Calculated properties

BEEF-vdW run on trigonal Ga₄B₂As₅Sb [P3m1] (remark: without LO-TO splitting) finished: highest phonon wavenumber at q = 0 (without LO–TO splitting) = 626 1/cm
MACE-MPA-0 (machine-learned potential) run on orthorhombic NiPdRh₄ [Amm2] (remark: without LO-TO splitting) finished: highest phonon wavenumber at q = 0 (without LO–TO splitting) = 217 1/cm
SOGGA run on trigonal Hf₄Si₂CP [P3̄m1] (remark: without LO-TO splitting) finished: highest phonon wavenumber at q = 0 (without LO–TO splitting) = 554 1/cm
rVV10 run on monoclinic C₁₀H₂₄N₂NiO₆ [C2], at p = 4 GPa (remark: without LO-TO splitting) finished: highest phonon wavenumber at q = 0 (without LO–TO splitting) = 3488 1/cm
MACE-MPA-0 (machine-learned potential) run on Ti3Re8Al [P3m1] (remark: without LO-TO splitting) finished: highest phonon wavenumber at q = 0 (without LO–TO splitting) = 237 1/cm
GGA-PBEsol run on La3CuPbS7 [P63] (remark: without LO-TO splitting) finished: highest phonon wavenumber at q = 0 (without LO–TO splitting) = 341 1/cm
SevenNet-0 (machine-learned potential) run on HfZr3Pb2As2 [P3m1] (remark: without LO-TO splitting) finished: highest phonon wavenumber at q = 0 (without LO–TO splitting) = 200 1/cm
r²SCAN run on tetragonal Gd₃Te₂F₄ [I4/mmm] (remark: without LO-TO splitting) finished: highest phonon wavenumber at q = 0 (without LO–TO splitting) = 338 1/cm
BEEF-vdW run on In7PAs4Sb2 [R3m] (remark: without LO-TO splitting) finished: highest phonon wavenumber at q = 0 (without LO–TO splitting) = 282 1/cm
PET-MAD-S 1.6 (machine-learned potential) run on tetragonal SnZr₂ [I4/mmm] (remark: without LO-TO splitting) finished: highest phonon wavenumber at q = 0 (without LO–TO splitting) = 230 1/cm
MACE-MPA-0 (machine-learned potential) run on rhombohedral GaIn₆P₇ [R3] (remark: without LO-TO splitting) finished: highest phonon wavenumber at q = 0 (without LO–TO splitting) = 325 1/cm
HSE run on tetragonal SnNiAg₂ [P4/nmm] (remark: doubtful: it relaxed to a cell whose proportions differ from the given one's by over 8%; without LO-TO splitting) finished: highest phonon wavenumber at q = 0 (without LO–TO splitting) = 197 1/cm